Simulation summary

Crystal	Symmetry	System	Method	Remark	Result
theta-aluminium oxide	-	vacancy-assisted diffusion of substitutional Fe on Al sites, path: the lowest for long-range travel along one line, charge -3	DFT (r2SCAN)	a rival form or path lies close; the supercell may bias an open shell's anisotropy; not checked against measurements	strain derivative of the migration barrier for biaxial strain in the (001) plane (tensile positive) 1 meV/%; slope of the hopping barrier versus tensile strain for uniaxial loading along [100] -2 meV/%
cuprite dicopper oxide	-	diffusion of interstitial Ni, path: the lowest for long-range travel, charge +1	DFT (r2SCAN)	a rival form or path lies close; the supercell may bias an open shell's anisotropy; a doubtful electronic state; not checked against measurements	dE_m/dε for in-plane biaxial strain, (001) plane (ε > 0 in tension, min. over orientations) -12 meV/%; maximum ∂E_m/∂ε_biax over orientations, (001) plane, tensile strain positive 25 meV/%; smallest signed change in migration barrier per unit tensile strain over all orientations, uniaxial stress along [110] -26 meV/%; upper limit over orientations of the slope of hopping barrier versus tensile strain, uniaxial loading along [110] 21 meV/%
Si2N2O	Cmc21	Co migration by the interstitial mechanism, path: the lowest for long-range travel along one line, charge 0	DFT-PBEsol	a rival form or path lies close; the supercell may bias an open shell's anisotropy; not checked against measurements	strain derivative of the migration barrier for biaxial strain in the (001) plane (tensile positive) 21 meV/%; slope of the hopping barrier versus tensile strain for uniaxial loading along [100] -11 meV/%
HfSiO4	I41/amd	Ni migration by the interstitial mechanism, path: the lowest for long-range travel along one line, charge +2	hybrid DFT (HSE06)	the supercell may bias an open shell's anisotropy; not checked against measurements	strain derivative of the migration barrier for biaxial strain in the (001) plane (tensile positive) -93 meV/%; slope of the hopping barrier versus tensile strain for uniaxial loading along [100] -44 meV/%